Simulation summary

substitutional tungsten on an nickel site in a-Ni55W45, site-averaged by RPBE on r2SCAN geometries (remark: not checked against measurements; a learned potential made the glass; only 2 sites gave a value; sites were chosen for an easy hop of the host's atom) => binding energy with an adjacent nickel vacancy, positive when binding is favorable 0.00 eV